[HSE06] NiSnO3 (space group No. 161): HSE06 mean altermagnetic band splitting = 0.031 eV
[r²SCAN+rVV10] Ag2Zn (space group No. 139), no spin: volume per atom = 15.8 Å^3/atom
[HSE06] CoFeVO5 (space group No. 15): HSE06 mean altermagnetic band splitting = 0.100 eV
[r2SCAN] Sr2TeO5 (space group No. 140): mass density = 5.00 g cm⁻³, E_hull (compound itself excluded from the hull) = 117 meV/atom, cohesive energy per atom = 4.73 eV atom⁻¹
[r²SCAN+rVV10] ZnScInSe4 (space group No. 15): formation energy = -1.13 eV atom⁻¹
[HSE06] MnScN2 (space group No. 14): theoretical energy gap = 0.84 eV
[r2SCAN] Ba2Fe3IrAs4 (space group P4/nmm), (001) surface: surface energy per unit area = 0.60 J/m²
[r2SCAN] MgRu2O5 (space group No. 44): formation energy = -1.50 eV atom⁻¹
[r²SCAN+U] MnPdF4 (space group R-3): theoretical energy gap = 1.25 eV
[r2SCAN] BaTaAg (space group No. 194): volume per atom = 31.6 Å^3/atom
[r2SCAN] TlIn3S5 (space group C2/m): −ΔE_rxn for O2 uptake = 3.98 eV per molecule, gravimetric O2 uptake in the first step = 18.0 %
[r²SCANh] MgB2C2 (space group Pnnm): theoretical energy gap = 2.17 eV
[r2SCAN] TlYbZnCl7 (space group No. 2): volume per atom = 29.6 Å^3/atom
[r²SCAN+rVV10] CuSn2Bi3 (space group P4/mmm): volume per atom = 26.6 Å^3/atom
[r2SCAN] Co2NiCu6 (space group P-3m1): incompressibility = 178 GPa
[r2SCAN] YGaTeO6 (space group No. 7): volume per atom = 12.0 Å^3/atom
[r²SCAN+U+rVV10] SnVF4 (space group C2/c): formation energy = -2.69 eV atom⁻¹
[r2SCAN] Mn3Ni2Be20Al5 (space group No. 5): incompressibility = 131 GPa
[r²SCAN+rVV10] CuInZrTe4 (space group No. 12): volume per atom = 30.7 Å^3/atom
[r2SCAN] Ba3WP4 (space group No. 62): formation energy = -1.10 eV atom⁻¹
[r²SCAN+U] CuZnO2 (space group No. 65): formation energy = -1.16 eV atom⁻¹
[r2SCAN] Sr3ZrO5 (space group Pnma): volume per atom = 16.2 Å^3/atom
[r²SCAN+U] Fe4Mo3O14 (space group No. 121): energy lowering from the most stable collinear to a non-collinear spin structure = 5.3 meV per magnetic atom, energy gain of noncollinear order at fixed geometry = 8.1 meV per magnetic atom, noncoplanar stabilization energy relative to the most stable coplanar or collinear spin configuration = 0.0 meV per magnetic atom, energy gain ΔE of the lowest spin order identified, collinear or noncollinear, vs. the candidate's own order = 5.3 meV per magnetic atom, angle between the closest noncollinear magnetic moments = 107 degrees, net moment per magnetic atom from an unconstrained noncollinear calculation = 1.00 μB
[r2SCAN] Ti7CrAl4N4 (space group No. 186): formation energy = -1.18 eV atom⁻¹
[r²SCAN+rVV10] SiO2 (space group C2/m): formation energy = -3.01 eV atom⁻¹ [expt.: SiO2 (alpha, P3121): formation enthalpy -3.1471 eV/atom (298 K)]
[r²SCAN+rVV10] CaCd7Al4As4S8 (space group No. 160): incompressibility = 65 GPa
[r2SCAN] BaCu3PSe5 (space group No. 11): magnetization M = 0.00 μB per atom
[r²SCAN+U] B-phase VO2: mass density = 4.02 g cm⁻³ [expt.: density 4.05 g/cm³ (VO2(B))]
[r2SCAN] Li2Cu2O3 (space group No. 139): magnetization M = 0.00 μB per atom
[r2SCAN] TaRe2C (space group I4/mmm), (001) surface: surface energy per unit area = 2.42 J/m²
[r2SCAN] BaNi2Pd3 (space group No. 191): site magnetic moment (max.) = 0.84 μB, magnetization = 0.23 T, abs(P(EF)) = 77 %, ferromagnetic stabilization energy relative to the lowest competing magnetic order = 6 meV per magnetic atom
[G0W0 from HSE06 with spin-orbit coupling] ScPtAs (space group F-43m), start: HSE06: energy margin of the topological classification (G0W0) = 0.30 eV, E_inv (G0W0, negative for inverted bands) = -0.30 eV